| compound | symmetry | system | functional | remark | isotropic ¹³⁹La hyperfine coupling a [MHz] | axial ¹³⁹La hyperfine coupling b (A∥ = a + 2b) [MHz] |
|---|---|---|---|---|---|---|
| hexagonal La₂O₃ | P3̄m1 | O self-interstitial next to Al at the La position, charge +1, spin 1/2, about C1 symmetry, nucleus: La with 8 O at 2.31 to 2.97 Å, 2.97 Å from the atom with the most spin | r2SCAN on HSE06 geometries | the isotropic part lacks core polarization | -9.47 | -1.35 |
| ferroelectric orthorhombic HfO₂ | - | Si at the Hf position next to La at the Hf position, charge 0, spin 1/2, about C1 symmetry, nucleus: La with 8 O at 2.32 to 2.90 Å, part of the defect, 4.54 Å from the atom with the most spin | PBEsol on HSE06 geometries | a lower, rearranged state exists; the electron may be partly the host's own; the isotropic part lacks core polarization | 30.9 | 11.4 |
| HfZrO₄ | Pc | Sr at the Hf position next to La at the Zr position, polar orthorhombic phase, Hf and Zr in alternate (001) planes, charge 0, spin 1/2, about C1 symmetry, nucleus: La with 8 O at 2.20 to 2.91 Å, part of the defect, 4.7 Å from the atom with the most spin | PBEsol on HSE06 geometries | the defect's images may have set the spin's place; the isotropic part lacks core polarization | 11.9 | 14.0 |